Q: What does r²SCAN + spin-orbit coupling give for CaPtGe2 (space group No. 71) (relaxed using the r2SCAN functional, a the shortest axis and c the longest)?
A: The product ρλ of resistivity and mean free path (constant mean free path, along a) is 14.7 ×10⁻¹⁶ Ω m², the product ρλ of resistivity and mean free path (constant mean free path, along b) is 43.3 ×10⁻¹⁶ Ω m², the product ρλ of resistivity and mean free path (constant mean free path, along c) is 27.0 ×10⁻¹⁶ Ω m² and the product ρλ of resistivity and mean free path (constant mean free path, from the conductivity's mean over directions) is 23.4 ×10⁻¹⁶ Ω m².

Q: What does LAK give for ScNiSn (space group No. 189) (relaxed using the r2SCAN functional)?
A: The product ρλ of resistivity and mean free path (constant mean free path, along a) is 202 ×10⁻¹⁶ Ω m², the product ρλ of resistivity and mean free path (constant mean free path, along c) is 9.94 ×10⁻¹⁶ Ω m² and the product ρλ of resistivity and mean free path (constant mean free path, from the conductivity's mean over directions) is 27.1 ×10⁻¹⁶ Ω m².

Task: estimate the r2SCAN result for ScFeB4 (space group No. 55) (r2SCAN-relaxed structure, c < a < b).
Answer: product ρλ of resistivity and mean free path (constant mean free path, along a) 24.1 ×10⁻¹⁶ Ω m², product ρλ of resistivity and mean free path (constant mean free path, along b) 22.2 ×10⁻¹⁶ Ω m², product ρλ of resistivity and mean free path (constant mean free path, along c) 27.0 ×10⁻¹⁶ Ω m² and product ρλ of resistivity and mean free path (constant mean free path, from the conductivity's mean over directions) 24.2 ×10⁻¹⁶ Ω m²

Q: What does PBEsol give for cubic Laves phase YPt2 (relaxed using the r2SCAN functional)?
A: The product ρλ of resistivity and mean free path (constant mean free path) is 16.9 ×10⁻¹⁶ Ω m².

Q: What does PBEsol give for α-ZrSi (crystal structure from r²SCAN, cell edges b, c, a in order of increasing length)?
A: The product ρλ of resistivity and mean free path (constant mean free path, along a) is 28.9 ×10⁻¹⁶ Ω m², the product ρλ of resistivity and mean free path (constant mean free path, along b) is 30.4 ×10⁻¹⁶ Ω m², the product ρλ of resistivity and mean free path (constant mean free path, along c) is 29.7 ×10⁻¹⁶ Ω m² and the product ρλ of resistivity and mean free path (constant mean free path, from the conductivity's mean over directions) is 29.7 ×10⁻¹⁶ Ω m².

Q: What does r2SCAN give for Ba3Ga2Al3 (space group No. 194) (relaxed using the r2SCAN functional)?
A: The product ρλ of resistivity and mean free path (constant mean free path, along a) is 32.1 ×10⁻¹⁶ Ω m², the product ρλ of resistivity and mean free path (constant mean free path, along c) is 28.8 ×10⁻¹⁶ Ω m² and the product ρλ of resistivity and mean free path (constant mean free path, from the conductivity's mean over directions) is 30.9 ×10⁻¹⁶ Ω m².

Q: What does PBEsol give for HfOs2 (space group No. 194) (relaxed using the r2SCAN functional)?
A: The product ρλ of resistivity and mean free path (constant mean free path, along a) is 20.8 ×10⁻¹⁶ Ω m², the product ρλ of resistivity and mean free path (constant mean free path, along c) is 11.3 ×10⁻¹⁶ Ω m² and the product ρλ of resistivity and mean free path (constant mean free path, from the conductivity's mean over directions) is 16.3 ×10⁻¹⁶ Ω m².

Task: estimate the HSE06 result for Zr5AlSb3 (space group No. 193) (relaxed using the r2SCAN functional).
Answer: product ρλ of resistivity and mean free path (constant mean free path, along a) 34.1 ×10⁻¹⁶ Ω m², product ρλ of resistivity and mean free path (constant mean free path, along c) 30.4 ×10⁻¹⁶ Ω m² and product ρλ of resistivity and mean free path (constant mean free path, from the conductivity's mean over directions) 32.7 ×10⁻¹⁶ Ω m²

Q: What does LAK give for SrAg2Si2 (space group I4/mmm) (r2SCAN structure)?
A: The product ρλ of resistivity and mean free path (constant mean free path, along a) is 17.5 ×10⁻¹⁶ Ω m², the product ρλ of resistivity and mean free path (constant mean free path, along c) is 12.6 ×10⁻¹⁶ Ω m² and the product ρλ of resistivity and mean free path (constant mean free path, from the conductivity's mean over directions) is 15.5 ×10⁻¹⁶ Ω m².

Q: What does r²SCAN + spin-orbit coupling give for AuCu3-type YTl3 (space group No. 221) (relaxed using the r2SCAN functional)?
A: The product ρλ of resistivity and mean free path (constant mean free path) is 13.1 ×10⁻¹⁶ Ω m².

Task: estimate the r2SCAN result for BaSb3 (space group C2/m) (r2SCAN structure, axes c < b < a) (remark: without dispersion, so weakly bound layers or chains may lie too far apart).
Answer: product ρλ of resistivity and mean free path (constant mean free path, from the conductivity's mean over directions) 133 ×10⁻¹⁶ Ω m²

Q: What does HSE06 give for 1T-TiTe2 (space group No. 164) (relaxed using the r2SCAN functional) (remark: without dispersion, so weakly bound layers or chains may lie too far apart; the lattice has imaginary phonons at 295 K in one or more functionals)?
A: The product ρλ of resistivity and mean free path (constant mean free path, along a) is 35.7 ×10⁻¹⁶ Ω m², the product ρλ of resistivity and mean free path (constant mean free path, along c) is 281 ×10⁻¹⁶ Ω m² and the product ρλ of resistivity and mean free path (constant mean free path, from the conductivity's mean over directions) is 50.3 ×10⁻¹⁶ Ω m².